Computed values

crystal, system, method, remark, thermodynamic charge-state transition energy (+3/+1) measured from the valence band top of amorphous In2O3 [eV]
an O vacancy with added H near the interface of amorphous HfO2 on amorphous In2O3, 1.0 Å into the amorphous HfO2 from interface 1, DFT-r2SCAN, one site in one model; one charge is only metastable; the passivant doesn't stay bonded at the defect; a nearby site is lower; a lower state of another sort isn't counted; its depth differs with its charge; the same calculation in HSE06 missed its lab check, 1.84